Computed values

Crystal  Symmetry  Functional  Average volume per atom [A^3/atom]
CaGeIn4O8  No. 160  DFT (r2SCAN)  13.9
MgSe2  No. 58  hybrid DFT (HSE06)  23.1